Calculated properties

ordered GeS1.75Se0.25 [P3m1, No. 156], +1% biaxial strain parallel to (0001) | MACE-MPA-0+D3(BJ) (machine-learned potential) | strain energy 2.322 meV per atom | mean in-plane stress (negative in compression) 1.819 GPa
4H-ZnS [P63mc, No. 186], +3% biaxial strain parallel to (0001) | Stillinger-Weber (force field) | strain energy 10.58 meV per atom | mean in-plane stress (negative in compression) 3.067 GPa